Calculated properties

When an S atom (in C4H9S; bonded to C, and to 3 Co of the surface) of reacted BuSH (split into C4H9S (on Co) and H (on Co)) on pristine Co(0001) (at a coverage of 1.19/nm²) is calculated with PBEsol ΔSCF on r²SCAN+rVV10 geometries (remark: not checked against measurements; other products may be lower), the core-level S 2p3/2 binding-energy shift (relative to S bonded to H and C in gaseous BuSH, after adding the adsorbate-free surface's work function) is -1.78 eV. When ZrO$_{2}$:(Y,Nb) in the polar Pca2₁ phase, on 12.5% and 12.5% of cation sites respectively (no applied stress, Zr$_{24}$Y$_{4}$Nb$_{4}$O$_{64}$ quasirandom supercell (one configuration), homogeneous reversal via polar-spacer layer interchange) is calculated with r2SCAN (remark: not checked against measurements), the barrier height for polarization switching is 19.8 meV per formula unit, the energy difference between the reversed and initial states at fixed dopant positions is -5.7 meV per formula unit and the spontaneous polarization P$_{s}$ (half the switched charge along c) is 48.8 μC/cm². When an ordered monolayer of the thiol C11H24OS (R-SH → RS* + H*, R = 11-hydroxyundecyl, H* on a surface anion) on bare anatase TiO2(101) (3.45 molecules per nm², 2 per cell) is calculated with optB88-vdW on rev-vdW-DF2 geometries (remark: this kind of calculation missed its lab check; such changes were mostly too negative; protons moved, so the layer isn't quite the equation's product), the surface-dipole contribution to the work function change on coating (vacuum-level step, no band bending) is -0.78 eV. We ran r2SCAN on a Ga atom (bonded to 4 O; 3.83 Å from the defect) at interstitial H (charge +1; as a hydroxyl; nearest metals In at 2.6 Å, In at 2.6 Å, Ga at 2.8 Å, In at 2.8 Å and In at 3.2 Å) in a-InGaO (In:Ga = 3:1) (remark: such values missed their lab check; a learned potential made the glass; includes a lasting rearrangement of the glass) and found that its ⁷¹Ga C_Q is -10.9 MHz and its EFG asymmetry parameter η is 0.86. When one H atom captured in an O vacancy in a-InGaZnO_x (In:Ga:Zn = 5:1:3) is calculated with HISS (remark: a learned potential made the glass; not checked against measurements; in r2SCAN it would probably ionise first at some sites), the std. dev. of the lowest single-hop energy barrier over sites, H migration among metal sites, charge state +1 is 0.95 eV and the standard deviation among sites of the lowest single-hop barrier for hydrogen hopping from a metal to a hydroxyl, charge state +1 is 0.34 eV. When the etch step (*Si)SiCl3 → *SiCl + SiCl2(g) (SiCl2 leaving; once the site has reacted with 2 HCl) on Si(100)-(2×1):H with one H on each dimer atom (simulation cell with a 1.18 nm² cross-section parallel to the surface) is calculated with r²SCAN+rVV10 (remark: not checked against measurements), the reaction energy with the adsorbed products as the final state is 1.54 eV. We ran r2SCAN on N in an interstitial position (N$_{\mathrm{i}}$) in titanium trialuminide in I4/mmm, no. 139 (ground-state configuration, N adjacent to 4 Al and 2 Ti) and found that its minimum N-Al distance is 1.97 Å, its minimum N-Ti distance is 1.99 Å and its distance between the N atom and the closest Ti site of the perfect lattice is 1.91 Å. When one additional O atom incorporated in an amorphous Ru$_{37}$Ta$_{37}$N$_{26}$ matrix (mean of per-cell values, not corrected for tunneling) is calculated with RPBE + harmonic transition-state theory on rescaled r²SCAN geometries and vibrations (remark: not checked against measurements; an unconverged hop may be higher; for H in metallic glasses such barriers are mostly above the measured ones; a learned potential made the glass; may be off by several orders of magnitude), the log10 diff. coeff. (m²/s) at 25 °C is -45.1, the log10 diff. coeff. (m²/s) at 100 °C is -37.4 and the log10 diff. coeff. (m²/s) at 400 °C is -23.7. When a full inhibitor layer of (dimethylamino)dimethyl(octyl)silane (bound by SiMe2(nOct)(NMe2) + H* → SiC10H23* + C2H7N) on a-SiO$_{2}$ with an OH site density of 4.1 sites/nm² (2.8 molecules per nm² in a 1.45 nm² surface cell) is calculated with r²SCAN+rVV10 (remark: one patch of a glass that a learned potential made; the slab has a lower form), the average silicon–oxygen distance for the bonds that attach the adsorbate to the surface is 1.67 Å, the mean Bader charge summed over the atoms of a molecule's largest adsorbed fragment is 0.87 e and the dipole moment change per cell with respect to the uninhibited surface (positive end outward = positive) is 0.65 e Å. When substitutional W on the Ta site in amorphous Ta$_{36}$Si$_{14}$N$_{50}$ (site average) is calculated with r2SCAN (remark: a learned potential made the glass), the atoms-in-molecules (AIM) charge on W is 1.35 e, the atoms-in-molecules (AIM) volume of W is 12.9 Å3, the magnetic moment per W atom is 0.0 μ_B and the shortest interatomic distance from W is 2.05 Å. When NH$_{2}$ on Si-terminated TaSi$_{2}$(10$\bar{1}$2) is calculated with rev-vdW-DF2, the net atoms-in-molecules (AIM) charge of the adsorbate is -0.70 e, the adsorption-induced work function change at a coverage of one adsorbate per 1.53 nm² is -0.43 eV and the highest harmonic wavenumber of the adsorbate is 3451 cm-1. When the ligand transfer F* + SiHCl(CH3)2 → Cl* + SiHF(CH3)2, which hands Cl to a top Al atom (originally bonded to 3 O and 3 F) on (0001) surface of fluorinated α-Al$_{2}$O$_{3}$, 15.3 F atoms/nm² (simulation cell with a 1.37 nm² cross-section parallel to the surface) is calculated with HSE06-D3(BJ)//r²SCAN+rVV10 (remark: not checked against measurements), the pre-reaction adsorption energy, negative for a bound state is -0.38 eV and the energy of the separated products relative to the separated reactants, in the most stable surface configuration found is 0.65 eV. We ran rev-vdW-DF2 on pseudomorphic Pt on Ir(100) (remark: the same calculation in r2SCAN+rVV10 missed its lab check on wetting; the program warned about an electronic state) and found that its average energy per atom to desorb the whole first monolayer as free atoms is 6.41 eV. We ran rev-vdW-DF2//r²SCAN+rVV10 on the etch step (*N)3Si(NH2) + H2O(g) → (*N)3Si(OH) + NH3(g) (H2O replacing NH2) on amorphous Si3N4 with 4.3 NH2 and 4.3 NH per nm² (at the Si that starts bonded to N at 1.72, N at 1.75, N at 1.77 and N at 1.77 Å, whose 1.72 Å bond breaks, 1.16 nm² cell) (remark: r2SCAN+rVV10 missed its lab check on barriers; its edge-sharing tetrahedra may be unusually reactive; one patch of a glass that a learned potential made; one site of one small amorphous model; the surface is metastable, as it has a lower form) and found that its intrinsic activation barrier (referenced to the adsorbed reactants) is 1.46 eV, its E$_{TS}$ (relative to separated reactants) is 0.77 eV and its reverse activation barrier with respect to the adsorbed final state is 1.51 eV. We ran HSE06 on an O vacancy near the interface of monoclinic HfO2(001) on amorphous SiO2 (1.7 Å into the monoclinic HfO2 from interface 2, at a site bonded to 3 Hf) (remark: one site in one model; this method missed its lab check) and found that its defect level (+1/0) measured from the valence band edge of monoclinic HfO$_{2}$ is 4.14 eV, its thermodynamic transition level (+1/0) below the monoclinic HfO$_{2}$ CBM is 1.54 eV, its (+1/0) charge transition level above the a-SiO$_{2}$ VBM is 4.75 eV, its E$_{C}$ − E$_{t}$ (+1/0, a-SiO$_{2}$) is 2.73 eV, its defect level (0/-2) measured from the valence band edge of monoclinic HfO$_{2}$ is 5.56 eV and its thermodynamic transition level (0/-2) below the monoclinic HfO$_{2}$ CBM is 0.12 eV. When the reaction Ge2H6(g) → GeH3* + GeH3* (dissociative adsorption; GeH3 goes to the Si atom and GeH3 to the Ge atom) at the two atoms of one dimer (bare Si and bare Ge) on Si(001)-(2×1) with all other surface sites capped by H (cell cross-section 2.36 nm² parallel to the surface) is calculated with rev-vdW-DF2//r²SCAN+rVV10 (remark: not checked against measurements; other bonds change too; the product isn't quite the equation's), the reaction energy with the separated reactants as the zero of energy, to the product is -1.02 eV.